| Compound | Space group | System | Method | Lattice constant a [Å] | Lattice constant c [Å] | Mean dopant-site bond length (CN = 6) [Å] | Relative change in volume per atom [%] |
|---|---|---|---|---|---|---|---|
| Hf2CN | R-3m | B_C, 1 in 7 | DFT-PBEsol | 3.227 | 15.81 | 2.295 | 0.821 |